DFT results

When SrCaHf2O6 (Pmc21) is calculated with DFT-r2SCAN, the elastic constant (C44) is 106 GPa, the elastic constant (C55) is 101 GPa and the elastic constant (C66) is 91.5 GPa. We ran r2SCAN+rVV10 and r2SCAN on Ag3InGa2Se6 (No. 82) and found that its elastic constant (C16) is 0.1 GPa. When Ag2BeSnSe4 (No. 82) is calculated with r2SCAN+rVV10 and r2SCAN, the elastic constant (C11) is 78.3 GPa, the elastic constant (C12) is 53.2 GPa, the elastic constant (C13) is 52.2 GPa, the elastic constant (C33) is 67.8 GPa, the elastic constant (C44) is 16.4 GPa and the elastic constant (C66) is 26.8 GPa. We ran DFT-r2SCAN on Cu3Ga3SiSe8 (No. 81) and found that its elastic constant (C16) is 0.2 GPa. We ran DFT-r2SCAN on ordered FeAs0.5P1.5 (No. 6) and found that its elastic constant (C11) is 413 GPa, its elastic constant (C12) is 115 GPa, its elastic constant (C13) is 79.1 GPa, its elastic constant (C22) is 307 GPa, its elastic constant (C23) is 31.8 GPa and its elastic constant (C33) is 449 GPa. When ordered ZnGeAs0.5P1.5 (No. 5) is calculated with DFT-r2SCAN, the elastic constant (C44) is 65.9 GPa, the elastic constant (C55) is 46.8 GPa, the elastic constant (C66) is 67.3 GPa, the elastic constant (C15) is -15.5 GPa, the elastic constant (C25) is 0.9 GPa and the elastic constant (C35) is 14.7 GPa. We ran r2SCAN+rVV10 and r2SCAN on Ag3VSe4 (P-43m) and found that its elastic constant (C11) is 45.0 GPa, its elastic constant (C12) is 13.7 GPa and its elastic constant (C44) is 4.4 GPa. When CdAl4P4Se (No. 160) is calculated with DFT-r2SCAN, the elastic constant (C11) is 144 GPa, the elastic constant (C12) is 51.3 GPa, the elastic constant (C13) is 44.7 GPa, the elastic constant (C33) is 166 GPa, the elastic constant (C44) is 33.9 GPa and the elastic constant (C14) is -11.7 GPa. We ran r2SCAN+U and HSE06 on CaLaFeTiO6 (Pc) and found that its elastic constant (C44) is 109 GPa, its elastic constant (C55) is 101 GPa, its elastic constant (C66) is 85.6 GPa, its elastic constant (C15) is -1.1 GPa, its elastic constant (C25) is 1.1 GPa and its elastic constant (C35) is -0.8 GPa. We ran DFT-r2SCAN on Ba4Lu6O13 (No. 45) and found that its elastic constant (C44) is 50.6 GPa, its elastic constant (C55) is 54.8 GPa and its elastic constant (C66) is 56.4 GPa. When Ge7F16 (No. 9) is calculated with r2SCAN+rVV10 and r2SCAN, the elastic constant (C46) is -0.7 GPa. When Li2MgSi (P-43m) is calculated with DFT-r2SCAN, the elastic constant (C11) is 79.7 GPa, the elastic constant (C12) is 30.7 GPa and the elastic constant (C44) is 61.6 GPa. We ran r2SCAN+rVV10 and r2SCAN on Ag2SiTe3 (No. 36) and found that its elastic constant (C11) is 65.4 GPa, its elastic constant (C12) is 39.9 GPa, its elastic constant (C13) is 33.8 GPa, its elastic constant (C22) is 68.6 GPa, its elastic constant (C23) is 34.8 GPa and its elastic constant (C33) is 80.7 GPa. We ran DFT-r2SCAN on Nb2Ir2GaSb (No. 122) and found that its elastic constant (C11) is 280 GPa, its elastic constant (C12) is 148 GPa, its elastic constant (C13) is 148 GPa, its elastic constant (C33) is 277 GPa, its elastic constant (C44) is 88.1 GPa and its elastic constant (C66) is 89.6 GPa. When AlAsS4 (No. 23) is calculated with r2SCAN+rVV10 and r2SCAN, the elastic constant (C44) is 9.8 GPa, the elastic constant (C55) is 5.9 GPa and the elastic constant (C66) is 0.8 GPa. When Bi6CoO8(SO4)2 (No. 5) is calculated with r2SCAN+U and HSE06, the elastic constant (C46) is -2.6 GPa. When LiZnPS4 (No. 82) is calculated with DFT-r2SCAN, the elastic constant (C16) is -3.6 GPa. We ran DFT-r2SCAN on TlBiP2S6 (No. 4) and found that its elastic constant (C11) is 37.0 GPa, its elastic constant (C12) is 10.4 GPa, its elastic constant (C13) is 14.4 GPa, its elastic constant (C22) is 20.8 GPa, its elastic constant (C23) is 15.1 GPa and its elastic constant (C33) is 30.5 GPa. When Y6MgSi2S14 (No. 143) is calculated with DFT-r2SCAN, the elastic constant (C11) is 127 GPa, the elastic constant (C12) is 40.9 GPa, the elastic constant (C13) is 57.8 GPa, the elastic constant (C33) is 88.7 GPa, the elastic constant (C44) is 45.3 GPa and the elastic constant (C14) is 1.9 GPa. When ordered ZnTe0.5Se0.5 (No. 8) is calculated with r2SCAN+rVV10 and r2SCAN, the elastic constant (C44) is 33.5 GPa, the elastic constant (C55) is 28.4 GPa, the elastic constant (C66) is 21.0 GPa, the elastic constant (C15) is 3.2 GPa, the elastic constant (C25) is 7.8 GPa and the elastic constant (C35) is -11.7 GPa. When BaBi2Ga2O7 (No. 5) is calculated with DFT-r2SCAN, the elastic constant (C44) is 20.1 GPa, the elastic constant (C55) is 19.9 GPa, the elastic constant (C66) is 27.7 GPa, the elastic constant (C15) is 9.1 GPa, the elastic constant (C25) is 1.2 GPa and the elastic constant (C35) is 5.1 GPa. When C12H24Br2CaN6O7 (C2) is calculated with r2SCAN+rVV10 and r2SCAN, the elastic constant (C44) is 6.3 GPa, the elastic constant (C55) is 7.3 GPa, the elastic constant (C66) is 8.4 GPa, the elastic constant (C15) is -5.7 GPa, the elastic constant (C25) is -1.0 GPa and the elastic constant (C35) is -3.3 GPa. When Cu2AlBSe4 (No. 82) is calculated with DFT-r2SCAN, the elastic constant (C16) is -0.6 GPa. When Ag2GaAlO4 (I-4) is calculated with DFT-r2SCAN, the elastic constant (C16) is -0.9 GPa.